{"compound": "gas-phase oxidative addition of SiH2Cl2 to (acetylacetonato)(1,5-cyclooctadiene)iridium, giving Ir(SiH2Cl)(acac)(cod)Cl", "system": "acac: acetylacetonate, cod: 1,5-cyclooctadiene", "method": "PW6B95-D3(BJ)//ωB97X-D3(BJ)", "remark": "the same calculation in ωB97M-V missed its lab check on activation energies", "ΔH‡(298 K) relative to separated reactants on the singlet surface [kJ/mol]": 31.6}
{"compound": "gas-phase reaction Hf(CH3O)3Cp + SiH(OSiH3)3 → HfH(CH3O)3 + Si(OSiH3)3(cyclo[CHCHCHCHCH])", "system": "second reactant: a molecular model of a hydride; surface modeled: silica", "method": "ωB97M-V//ωB97X-D3(BJ)", "remark": "not checked against measurements; the saddle lies below the separated products; another of the model's groups binds in the highest saddle, which may lie too low", "ΔH‡(298 K) relative to separated reactants on the singlet surface [kJ/mol]": 95.5}
{"compound": "the gas-phase ligand exchange PtH2(MeCp)(CH3) + SiH4 → PtH3(MeCp) + SiH3CH3", "method": "PW6B95-D3(BJ)//ωB97X-D3(BJ)", "remark": "not checked against measurements; a far lower saddle may exist", "ΔH‡(298 K) relative to separated reactants on the singlet surface [kJ/mol]": 191.4}
{"compound": "ligand-exchange pathway from BHCl2 + SiH4 to BH2Cl + SiH3Cl in the gas phase", "method": "ωB97M-V//ωB97X-D3(BJ)", "remark": "not checked against measurements", "ΔH‡(298 K) relative to separated reactants on the singlet surface [kJ/mol]": 81.3}
{"compound": "gas-phase oxidative addition WCp2 + SiH2Cl2 → W(SiH2Cl)Cp2Cl", "method": "PBE0-D3(BJ)//ωB97X-D3(BJ)", "remark": "the same calculation in ωB97M-V missed its lab check on activation energies; strong spin-orbit coupling is left out", "TS enthalpy relative to isolated reactants (triplet surface, T = 298 K) [kJ/mol]": -6.3}
{"compound": "the gas-phase oxygen transfer Ru(CH3)Cp(CO) + N2O → RuO(CH3)Cp(CO) + N2", "method": "PBE0-D3(BJ)//ωB97X-D3(BJ)", "remark": "the same calculation in ωB97M-V missed its lab check on activation energies; spin-contaminated; a far lower saddle may exist", "ΔH‡(298 K) relative to separated reactants on the singlet surface [kJ/mol]": 46.9}
{"compound": "gas-phase formation of MoO2F2 and HBr from MoO2BrF and HF by protonolysis", "method": "PW6B95-D3(BJ)//ωB97X-D3(BJ)", "remark": "the same calculation in ωB97M-V missed its lab check on activation energies", "ΔH‡(298 K) relative to separated reactants on the singlet surface [kJ/mol]": 46.4}
{"compound": "gas-phase reaction Hf(CH3O)(MeCp)2(CH3) + Si(NH2)4 → Hf(CH3O)(MeCp)(CH3)(NH2) + Si(NH2)3(cyclo[C(CH3)CHCHCHCH])", "system": "second reactant: a molecular model of an amino group; surface modeled: silicon nitride", "method": "PBE0-D3(BJ)//ωB97X-D3(BJ)", "remark": "not checked against measurements; the saddle lies below the separated products; another of the model's groups binds in the highest saddle, which may lie too low", "ΔH‡(298 K) relative to separated reactants on the singlet surface [kJ/mol]": 111.9}
{"compound": "ligand-exchange pathway from SiH2ClCH3 + SiH4 to SiH3Cl + SiH3CH3 in the gas phase", "method": "PBE0-D3(BJ)//ωB97X-D3(BJ)", "remark": "not checked against measurements", "ΔH‡(298 K) relative to separated reactants on the singlet surface [kJ/mol]": 249.1}
{"compound": "oxidative addition [Ir(Me-amd)(CO)2] + SiH2Cl2 → [IrH(Me-amd)(SiHCl2)(CO)2] in the gas phase", "system": "Me-amd: N,N'-dimethylacetamidinate", "method": "PW6B95-D3(BJ)//ωB97X-D3(BJ)", "remark": "the same calculation in ωB97M-V missed its lab check on activation energies", "ΔH‡(298 K) relative to separated reactants on the singlet surface [kJ/mol]": 26.7}
{"compound": "the gas-phase protolysis BCl3 + PH3 → BCl2PH2 + HCl", "method": "PW6B95-D3(BJ)//ωB97X-D3(BJ)", "remark": "the same calculation in ωB97M-V missed its lab check on activation energies", "ΔH‡(298 K) relative to separated reactants on the singlet surface [kJ/mol]": 128.2}
{"compound": "gas-phase ligand exchange MoO2(acac)2 + Al(CH3)2Cl → MoO2(acac)Cl + Al(acac)(CH3)2", "system": "acac: acetylacetonate", "method": "PW6B95-D3(BJ)//ωB97X-D3(BJ)", "remark": "not checked against measurements", "ΔH‡(298 K) relative to separated reactants on the singlet surface [kJ/mol]": -75.4}